{"formula": "one Ne atom on defective freestanding ML 1H-WSe2 (single Se vacancy in the top plane)", "case": "at its local minimum inside the opening", "xc": "r²SCAN+rVV10", "remark": "new bonds form within the sheet", "height above the sheet's mid-plane [Å]": 2.61, "lateral distance from the defect's centre [Å]": 0.26, "Bader charge of Ne [e]": -0.02, "shortest distance from the guest Ne to the sheet's W [Å]": 3.95, "shortest distance from the guest Ne to the sheet's Se [Å]": 3.55, "widening of the opening (mean in-plane move of the nearest W atoms away from the guest) [Å]": 0.27}